First-principles data

HSEsol run on cubic mercuric telluride [F-43m], (110) surface plane, film thickness 4.7 Å finished: calculated direct band gap = 1.903 eV; vs experiment: bulk HgTe (zincblende, F-43m): band gap = 0.0 eV (298 K, zero-gap, direct)